Cu2EuGe2 in I4/mmm
functional: DFT (r2SCAN)
average vibrational frequency of the europium atoms: 97 cm-1
average vibrational frequency of the copper atoms: 137 cm-1
average vibrational frequency of the germanium atoms: 165 cm-1

Ba2SiS4 in Pnma, at 300 K
functional: r²SCAN+rVV10
median mean free path Λ of thermal energy carriers: 5.2 nm
median group velocity of heat-carrying phonons: 1.7 km/s
τ_median of heat-conducting phonons: 3.0 ps

ordered GaSb0.25As0.75 in P-43m
functional: r²SCAN and r²SCAN+rVV10
εs: 15

BiDyNi in F-43m
functional: r²SCAN + SOC
remark: The undoped crystal's own electrons and holes change the coefficient by 10 μV/K or more up to 10¹⁸ per cm³ at 300 K, up to 10¹⁹ at 600 K and up to 10²⁰ at 900 K, and the second set's often at heavier doping and lower temperature too. Those values, of which some even have their sign reversed, hang on the gap, and on giving electrons and holes the same relaxation time. In the DFT code and without spin-orbit coupling, HSE06 gives these bands a gap of 0.31 eV
intrinsic conductivity per unit relaxation time (σ/τ) at T = 300 K: 0.030 ×10¹⁸ per Ω m s
intrinsic conductivity per unit relaxation time (σ/τ) at T = 600 K: 0.92 ×10¹⁸ per Ω m s
intrinsic conductivity per unit relaxation time (σ/τ) at T = 900 K: 3.6 ×10¹⁸ per Ω m s

LaN4Sr2Ta in Pmn21, valence-band holes
functional: HSE06 + SOC
largest ratio of power factor to scattering time at 300 K: 8.0 ×10¹⁰ W/(m K² s)
largest ratio of power factor to scattering time at 600 K: 17 ×10¹⁰ W/(m K² s)
largest ratio of power factor to scattering time at 900 K: 25 ×10¹⁰ W/(m K² s)

AgSb2Se3Te in R-3m
functional: r²SCAN+rVV10
vibrational free energy at 50 K: 17 meV per atom
vibrational free energy at 100 K: 8 meV per atom
vibrational free energy at 200 K: -24 meV per atom
vibrational free energy at 298 K: -67 meV per atom
vibrational free energy at 600 K: -245 meV per atom
vibrational free energy at 1000 K: -541 meV per atom

cubic antiperovskite ClNa3O
functional: DFT (r2SCAN)
energy above hull (E_hull): 7 meV per atom
cohesive energy per atom: 3.12 eV/atom
density: 2.24 g/cc

β-sodium hydrogen sulfate, valence-band holes
functional: r²SCAN + SOC
remark: The holes are so heavy that they may hop rather than move in bands, which the calculation assumes
largest ratio of power factor to scattering time at 300 K: 6.2 ×10¹⁰ W/(m K² s)
largest ratio of power factor to scattering time at 600 K: 4.5 ×10¹⁰ W/(m K² s)
largest ratio of power factor to scattering time at 900 K: 3.4 ×10¹⁰ W/(m K² s)

AlCuSeTe in Cc, evaluated at temperature T = 300 K
functional: DFT (r2SCAN)
phononic part of the thermal conductivity for heat flow along the crystallographic a axis: 6.5 W/(m·K)
lattice thermal conductivity along [010]: 6.1 W/(m·K)
lattice thermal conductivity κl in the c direction: 7.1 W/(m·K)

gunningite (ZnSO4·H2O), valence-band holes
functional: HSE06 + SOC
largest ratio of power factor to scattering time at 300 K: 9.2 ×10¹⁰ W/(m K² s)
largest ratio of power factor to scattering time at 600 K: 19 ×10¹⁰ W/(m K² s)
largest ratio of power factor to scattering time at 900 K: 23 ×10¹⁰ W/(m K² s)

ordered Ba1.5Sr0.5Ge in Ibam
functional: HSE06 + SOC
thermopower S (undoped, T = 300 K): -198 uV/K
thermopower S (undoped, T = 600 K): -93 uV/K
thermopower S (undoped, T = 900 K): -47 uV/K

La2H4S in R-3m, at 300 K
functional: DFT (r2SCAN)
phonon frequency below which 50% of the heat is carried for a grain size of 100 nm: 103 cm-1
phonon frequency below which 90% of the heat is carried for a grain size of 100 nm: 163 cm-1

CuNdOTe in P4/nmm, valence-band holes
functional: hybrid DFT (HSE06)
largest ratio of power factor to scattering time at 300 K: 22 ×10¹⁰ W/(m K² s)
largest ratio of power factor to scattering time at 600 K: 46 ×10¹⁰ W/(m K² s)
largest ratio of power factor to scattering time at 900 K: 65 ×10¹⁰ W/(m K² s)

CsFe2S3 in Cmcm
functional: r²SCAN+rVV10
1D u_rms(Cs) at 298 K: 0.144 Å
1D u_rms(Fe) at 298 K: 0.115 Å
1D u_rms(S) at 298 K: 0.128 Å

CdHgSeTe in R3m
functional: r²SCAN+rVV10
remark: may be too low, without LO-TO splitting
highest lattice vibrational frequency: 175 cm-1

NdIrIn2 in Cmcm
functional: DFT (r2SCAN)
rms Fermi velocity √⟨v_F²⟩: 0.48 ×10⁶ m/s
logarithmic moment ωln of the Eliashberg function: 9.2 meV
α²F(ω)/ω-weighted RMS phonon energy: 11 meV
electron-phonon coupling constant λ times mean square phonon energy: 65 meV²
phonon energy ħω where cumulative λ(ω) reaches λ/2: 9.3 meV
ħω_max: 21 meV